Simulation summary

* ScB4 (No. 127), (100) surface plane, d_slab = 13.8 Å: r²SCAN work function 4.24 eV
* V3Mo3Al (No. 2), (010) surface plane, d_slab = 11.3 Å: r²SCAN work function 4.18 eV
* Sc3SiTe2 (No. 12), (010) surface plane, d_slab = 18.0 Å: SG4 work function 3.65 eV
* CoSn4 (No. 68), (010) surface plane, d_slab = 5.7 Å: LDA work function 4.21 eV
* HfAs (No. 63), (001) surface plane, d_slab = 10.9 Å: GGA-PBEsol work function 3.21 eV
* CaYS2 (No. 123), (110) surface plane, d_slab = 11.0 Å: MVS (remark: doubtful) work function 1.82 eV
* YScIrNi (F-43m), (110) surface, 11.6 Å film: v2-sregTM work function 3.62 eV
* Mn2FeSn (No. 216), (110) surface plane, d_slab = 4.2 Å: HISS (remark: doubtful) work function 4.17 eV
* YbFeGe (No. 12), (010) surface plane, d_slab = 4.1 Å: HSE (remark: doubtful) work function 3.31 eV
* TaCo2Al (No. 225), (110) surface plane, d_slab = 4.2 Å: GGA-PBEsol work function 4.53 eV
* Ag2CuZn3 (Cmmm), (010) surface, 6.3 Å film: HSE12 work function 4.41 eV
* Pd3S2 (No. 155), (10-11) surface plane, d_slab = 13.1 Å: HSE work function 5.04 eV
* Y3C2 (No. 166), (11-20) surface plane, d_slab = 9.0 Å: r²SCAN+SOC work function 2.59 eV
* V (Im-3m), (11-20) surface, 10.7 Å film: GGA-PBEsol work function 4.88 eV; vs observed: V (Im-3m): work function 4.3 eV (bulk)
* CoPt2Cu2 (No. 160), (11-20) surface plane, d_slab = 8.0 Å: GGA-PBEsol work function 4.93 eV
* NiPtO3 (No. 148), (11-20) surface plane, d_slab = 5.1 Å: AM05 (remark: not the ground state; doubtful) work function 6.45 eV